TlCu16Ga7B8S32 (space group P-4) / r2SCANh / ΔE_f: -0.58 eV atom⁻¹
hexagonal La3SnN (space group P63/mmc, no. 194) / DFT (r2SCAN) / mass density: 6.80 g/cm³ / energy above the convex hull of competing phases: 12 meV/atom / cohesive energy (E_coh): 5.10 eV atom⁻¹ / DOS(E_F): 0.63 per eV per atom
Hf3GeO8 (space group I-42m) / DFT (r2SCAN) / B_0: 239 GPa
tetragonal CaYNiGa2Si (space group I-4m2, no. 119) / DFT (r2SCAN) / elastic shear modulus: 48 GPa / E: 119 GPa
Cu9O4 (space group R-3m) / DFT (r2SCAN) / ΔE_f: -0.32 eV atom⁻¹
Cu3In (space group P63/mmc) / DFT (r2SCAN) / elastic shear modulus: 37 GPa / E: 102 GPa
karrooite (MgTi2O5) (space group Cmcm) / DFT (r2SCAN) / mass density: 3.67 g/cm³ / energy above the convex hull of competing phases: -2 meV/atom / cohesive energy (E_coh): 6.43 eV atom⁻¹; vs observed: density 3.66 g/cm³
rhombohedral Nb4ZnIn2C2 (space group R3m, no. 160) / DFT (r2SCAN) / mass density: 7.89 g/cm³ / energy above the convex hull of competing phases: 95 meV/atom / cohesive energy (E_coh): 5.62 eV atom⁻¹ / DOS(E_F): 0.51 per eV per atom
tetragonal BaSnSb2 (space group I4/mcm, no. 140) / r2SCAN+rVV10 / volume: 33.5 Å^3/atom
tetragonal MgInSbTe (space group P42/m, no. 84) / r2SCAN+rVV10 / mass density: 4.54 g/cm³ / energy above the convex hull of competing phases: 99 meV/atom / cohesive energy (E_coh): 2.96 eV atom⁻¹
orthorhombic CuAl3PN5 (space group C2221, no. 20) / DFT (r2SCAN) / mass density: 4.07 g/cm³ / energy above the convex hull of competing phases: 24 meV/atom / cohesive energy (E_coh): 5.31 eV atom⁻¹
trigonal Tl2WO6 (space group P321, no. 150) / r2SCAN+rVV10 / ΔE_f: -1.48 eV atom⁻¹
hexagonal LuCdAsSe (space group P63mc, no. 186) / r2SCAN+rVV10 / net magnetization: 0.00 μB per atom
Ca2GaPN4 (space group I-4) / hybrid DFT (HSE06) / calculated E_g^dir: 5.33 eV / calculated band gap with SOC: 5.03 eV / mass density: 3.96 g/cm³ / energy above the convex hull of competing phases: 84 meV/atom
rhombohedral Si2AsH4 (space group R-3, no. 148), neutral Si vacancy defect (Vac_{Si}) / DFT (r2SCAN) / net magnetic moment of the vacancy supercell relative to the pristine supercell: 0.00 Bohr magnetons
orthorhombic Al2Si34C35O (space group Amm2, no. 38) / DFT (r2SCAN) / mass density: 3.21 g/cm³ / energy above the convex hull of competing phases: 25 meV/atom / cohesive energy (E_coh): 6.39 eV atom⁻¹
Mn4SnSe8 (space group F-43m) / DFT (r2SCAN) / ΔE_f: -0.65 eV atom⁻¹
Ti3O2N2 (space group Cmmm) / DFT (r2SCAN) / elastic shear modulus: 148 GPa / E: 360 GPa
cubic Mn3Ni2Si (space group Fd-3m, no. 227) / DFT (r2SCAN) (remark: the magnetic order is undecided) / net magnetization: 0.70 μB per atom
CuAu-ordered Ga0.5Al0.5N / hybrid DFT (HSE06) / volume: 10.9 Å^3/atom
trigonal AgHfTi2S6 (space group P-31m, no. 162) / DFT (r2SCAN) / mass density: 4.72 g/cm³ / energy above the convex hull of competing phases: 23 meV/atom / cohesive energy (E_coh): 5.05 eV atom⁻¹ / DOS(E_F): 0.39 per eV per atom
cubic BaPd3O4 (space group Pm-3n, no. 223) / DFT (r2SCAN) / volume: 13.3 Å^3/atom
monoclinic NiV2O6(001) slab (space group C2/m, no. 12) / HSE06, as a correction to r2SCAN+U+rVV10 / HSE06 ionisation potential (IP): 7.73 eV / EA (HSE06, most stable surface): 4.19 eV
Y2Zr6P9 (space group P-31m) / DFT (r2SCAN) / volume: 20.7 Å^3/atom